Simulation summary

formula; space group; system; method; remark; result
Cd(SH)Br; P63mc; -; r2SCAN+rVV10; -; "exfoliation energy (E_exf) 22.7 meV/Å²; E_exf per atom 82 meV atom⁻¹; vacuum level difference between the two sides of the monolayer 2.40 eV; monolayer thickness t (top to bottom atomic plane) 4.17 angstrom"
double perovskite NiMnSc2O6(001) slab; -; outermost layer a half layer of Sc2O2, subsurface O, from the bulk band edges; HSE; -; VBM depth below vacuum 5.4 eV
As2SeS2; P21/c, #14; Ge(As), 4e site (0.29, 0.67, 0.98); DD-RSH-CAM; -; "(0/+1) level relative to the valence band maximum 0.55 eV; (0/+1) level's depth below the conduction band minimum 1.41 eV; (-1/0) level relative to the valence band maximum 0.90 eV; (-1/0) level's depth below the conduction band minimum 1.06 eV"
CdPtGeO5; C2/c; N on O's site, site 8f at 0.11 0.21 0.62, in equilibrium with the phases into which the crystal would decompose; r2SCAN with HSE06 band edges; further charges may be stable; ΔHf (EF = E_VBM + Eg/2) 3.85 eV
ordered Hf0.5Zr0.5Au2(100) slab; P4/mmm, #123; outermost layer a half layer of HfAu2, subsurface ZrAu2; r²SCAN; -; "vertical relaxation of surface hafnium (negative towards the centre of the slab) -0.51 angstrom; vertical relaxation of surface gold (negative towards the centre of the slab) -0.24 angstrom"
Ba7CaIr2O12(11-20) slab; R32, #155; outermost layer 2 Ba, subsurface 2 O; r²SCAN; The ionisation energy lies outside the usual range, so it may be wrong; "average surface formation energy 0.75 J m-2; mean direction-averaged surface stress (tensile positive) 0.8 N/m"
BaCu2Si(10-11) slab; R-3m, #166; outermost layer a half layer of Si, subsurface Cu; r²SCAN; -; surface energy γ 1.0 J m-2
CuHg2AlSe4; I-4; Cu on Hg's site, site 2b at 0 0 0.5; r2SCAN+rVV10 with HSE06 band edges; -; "(-1/0) level relative to the valence band maximum 0.10 eV; (-1/0) level's depth below the conduction band minimum 0.77 eV"
YBi(PO4)2; I-4m2, #119; Pb(Bi); r2SCAN with HSE06 band edges; -; "unpaired electron number in the q = +1 state 0.00; unpaired electron number in the q = 0 state 1; unpaired electron number in the q = -1 state 0.00"
β-Ga2O3; C2/m; Al on Ga's site next to S on O's site; HSE; "Al_Ga–S_O(+6) can rearrange into a lower defect; Al_Ga–S_O(+6) may not be converged; the host may rearrange around Al_Ga–S_O(+4); the host may rearrange around Al_Ga–S_O(+6)"; "(+4/+6) level relative to the valence band maximum 0.50 eV; (+4/+6) level's depth below the conduction band minimum 3.68 eV"
NaYGeO4; Pnma; (110) surface, ending in 2 O over GeO2, from the bulk band edges; r²SCAN; -; VBM depth below vacuum 6.8 eV
K(H2SO4)(HSO4); P21/c; (010) surface, ending in O over half a plane of S2O4, H, H, O and HO, from the bulk band edges; r²SCAN; -; VBM depth below vacuum 8.8 eV
CuAsO4; C2/m; interstitial Cu, in equilibrium with the phases into which the crystal would decompose; r2SCAN+rVV10 with HSE06 band edges; further charges may be stable; "formation energy at the VBM for charge state +3 -2.23 eV; formation energy at the VBM for charge state +2 -2.15 eV"
Rb2Mn(SO4)2·6H2O(001) slab; P21/c, #14; outermost layer H (out of OH2), subsurface a half layer of H, OH (out of OH2) and 2 O, from the bulk band edges; HSE; -; electron affinity (EA) 0.9 eV
AgGaCr4S8(110) slab; F-43m, #216; outermost layer S (out of CrS), subsurface Cr (out of CrS), S, AgGaCr2S4, S and CrS, from the bulk band edges; r²SCAN; -; VBM depth below vacuum 5.9 eV
LaY0.625Ti0.375O3; Pnma, #62; random substitutional alloy; r2SCAN+U; -; enthalpy of formation -3.7 eV atom⁻¹